Calculated properties

Ga6As4PSb (space group P1); PBE0 (remark: doubtful: it includes the strain energy of another functional's geometry); ΔH$_{mix}$ relative to Ga$_6$P$_5$Sb (Cm) and Ga$_6$As$_5$Sb (Cm) 7.820 meV atom⁻¹